{"compound": "Sr2LuFeO6", "space_group": "Fm-3m", "method": "WC", "remark": "not the ground state", "magnetic moment [μB per atom]": 0.30}
{"compound": "hexagonal La₂AuHgSi₂ (lanthanum gold mercury silicide)", "space_group": "No. 187", "method": "PBEsol+D3(BJ)", "DOS near EF (about ±0.2 eV) [states/eV per atom]": 0.775}
{"compound": "orthorhombic intermetallic Ni₂Cu", "space_group": "No. 71", "method": "DFT (LDA)", "magnetic moment [μB per atom]": 0.24}
{"compound": "Ag2BaNb2O7", "space_group": "I4/mmm", "method": "hybrid DFT (HSE06)", "electron band mass [m₀]": 0.60}